Calculated properties

[PBEsol on HSE06 geometries] wurtzite AlN [P63mc], Sc on Al's site next to a vacancy of Al, charge 0, spin 3/2, about Cs symmetry, nucleus: N with 3 Al at 1.87 to 1.89 Å, with the most spin, mean of 2 alike: ¹⁴N Fermi contact hyperfine constant = 7.44 MHz, ¹⁴N anisotropic hyperfine constant b (A∥ = a + 2b) = 9.84 MHz, e²Qq/h (¹⁴N) = 4.23 MHz, integrated spin magnetization in the atom's Voronoi volume = 0.665 electrons